| compound | space group | system | lab value | method | remark | result |
|---|---|---|---|---|---|---|
| β-CdP2 | P43212 | Cd vacancy | - | r2SCAN, against HSE06's band edges | - | donor ionization energy ΔED from the conduction band edge 1.87 eV; acceptor energy level EA measured from the top of the valence band 0.28 eV; deepest defect energy level (above the VBM or below the CBM, whichever is closer) 0.86 eV |
| CsPt2Te3 | R-3m | - | - | r2SCAN+rVV10 | - | G 15 GPa; elastic modulus 38 GPa |
| ZrMnPt6 | P4/mmm | - | - | r2SCAN | - | magnetization M 0.62 μB/atom |
| InGaB2O6 | R-3 | - | - | r2SCAN | - | G 94 GPa; elastic modulus 243 GPa |
| ordered MgTe0.5Se0.5 | R3m | gold interstitial defect | - | r2SCAN+rVV10, against HSE06's band edges | - | donor ionization energy ΔED from the conduction band edge 1.20 eV; deepest defect energy level (above the VBM or below the CBM, whichever is closer) 1.20 eV |
| LTO CuLa2O4(100) slab | - | - | - | r2SCAN | - | surface energy 1.02 J/m² |
| Co8Rh15VS32 | R-3m | - | - | r2SCAN | - | heat of formation -0.63 eV atom⁻¹ |
| Zn2Ni3La(10-10) slab | P6/mmm | - | - | r2SCAN | - | r2SCAN molecular adsorption energy of H2S -1.02 eV |
| Ga2Rh3La(11-21) slab | P6/mmm | - | - | RPA, on RPBE's structures | - | ΔE_ads of OH at the RPA level -1.31 eV; adsorption energy ΔE_ads of O at the random-phase approximation (RPA) level -1.27 eV; adsorption energy difference (O minus OH) in the random phase approximation 0.03 eV |
| MgSi | P2_1/m | - | - | PBEsol | - | crystal density 2.32 g/cm³; energy relative to competing phases 53 meV per atom; density of states at the Fermi energy 0.27 per eV per atom |
| cubic MoC | Fm-3m | - | density 9.15 g/cm³ (fcc) | r2SCAN | - | crystal density 8.65 g/cm³; atomization energy per atom 6.46 eV atom⁻¹; density of states at the Fermi energy 0.583 per eV per atom |
| HgAu2Eu | Cmcm | - | - | r2SCAN | the magnetic order is undecided | largest local moment 6.75 Bohr magnetons; magnetization 0.00 T; abs(P(EF)) 0.00 %; energy of the lowest non-ferromagnetic order relative to the ferromagnetic state -3 meV per magnetic atom |